DFT results

In2GaAsSb2 (P3m1) / SG4 / stiffness matrix element C44: 21.11 GPa / Poisson's ratio ν_H in the Hill approximation: 0.297 / calculated Vickers hardness (empirical relation): 3.526 GPa / longitudinal sound speed in the polycrystalline material: 3.786 km/s / aggregate shear-wave velocity V_S: 2.035 km/s / elastic Debye temperature θ_D: 216.9 K
face-centered tetragonal indium / GAM / near-Fermi-level density of states (DOS, window half-width ≈ 0.4 eV): 0.482 states/eV per atom
CaAg5 (F-43m) / GGA-PBEsol / lowest optical phonon frequency at Γ (imaginary shown as negative): 45.78 1/cm / λ_ep: 0.337 / electron mean free path λ (300 K): 12.12 nm
VAu2 (Immm) / GGA-PBEsol (remark: not the ground state) / magnetization M: 0.54 μ_B/atom
Ba2CaSb2 (P-3m1) / vdW-DF-cx / stiffness matrix element C13: 19.37 GPa / stiffness matrix element C33: 49.19 GPa / stiffness matrix element C44: 14.68 GPa / Poisson's ratio ν_H in the Hill approximation: 0.384 / longitudinal sound speed in the polycrystalline material: 2.924 km/s / aggregate shear-wave velocity V_S: 1.269 km/s
HgGa4P4Se (R3m) / r²SCAN / harmonic mean of the directional hole effective masses: 0.317 m_0
hcp Ar (P63/mmc), at 2 GPa / PET-OMat-S+D3(BJ) (machine-learned potential) / V/N: 32.7 A^3/atom
Ti2InAlC (P4/mmm) / DFT-LDA / near-Fermi-level density of states (DOS, window half-width ≈ 0.2 eV): 0.709 states/eV per atom
ZrIrAuAl (F-43m) / GGA-PBEsol (remark: without LO-TO splitting) / highest-frequency Γ mode without LO–TO splitting: 235 1/cm
LaFeGe3 (I4mm), -2.25% biaxial strain in the (001) plane / GGA-PBEsol / lowest optical phonon frequency at Γ (imaginary shown as negative): 108.8 1/cm
BaCa2SeO6 (R-3), +2% biaxial strain in the (0001) plane, other dimensions held / r²SCAN (remark: without LO-TO splitting) / highest-frequency Γ mode without LO–TO splitting: 656 1/cm
indium disilicate (In2Si2O7) (C2/m), +2% uniaxial strain along [001], other dimensions held / SOGGA / E_strained − E_unstrained: 3.057 meV/atom / uniaxial normal stress (compression negative): 4.508 GPa
Bi4Sb2S3 (P-3m1) / HSE06+D3 / V/N: 28.5 A^3/atom
CaSnS2 (P4/mmm) / r²SCAN / formation enthalpy: -1.45 eV per atom
ordered ZnSe0.75Te0.25 (I-42m) / MACE-MPA-0+D3(BJ) (machine-learned potential) / formation enthalpy: -0.60 eV per atom
TiPtCu4 (F-43m) / GGA-PBEsol / lowest optical phonon frequency at Γ (imaginary shown as negative): 78.54 1/cm
LaAgZn2 (R-3m) / GGA-PBEsol / formation enthalpy: -0.24 eV per atom
MgSnPAs (I212121) / GGA-PBEsol (remark: doubtful) / total (electronic + ionic) dielectric constant: 13.2
TiCoSi (P4/nmm) / SevenNet-l3i5 (machine-learned potential) / stiffness matrix element C44: 42.77 GPa / Poisson's ratio ν_H in the Hill approximation: 0.355 / longitudinal sound speed in the polycrystalline material: 6.211 km/s / aggregate shear-wave velocity V_S: 2.946 km/s / elastic Debye temperature θ_D: 416.2 K
Ga3Al4P7 (I-4m2) / r²SCAN / V/N: 20.4 A^3/atom
Ca2AuP (R3m) / PBEsol on HSE06 bands + spin-orbit coupling / directionally averaged electron mobility at 300 K: 148.6 cm²/Vs / mobility of electrons within the basal plane at T = 300 K: 152.1 cm²/Vs / electron mobility parallel to c at 300 K: 141.5 cm²/Vs / μ_p at 300 K (isotropic average): 17.18 cm²/Vs / hole mobility within the (001) plane at 300 K: 3.493 cm²/Vs / hole mobility along the c axis at 300 K: 44.54 cm²/Vs
K2ScO6Cl (Fm-3m) / r²SCAN / electron effective mass: 0.68 m_0
ordered Fr2Se0.5S2.5 (Cm) / r²SCAN / formation enthalpy: -0.95 eV per atom
YWN3 (Pm), -1.2% biaxial strain in the (001) plane / GLLB-SC / calculated bandgap: 1.87 eV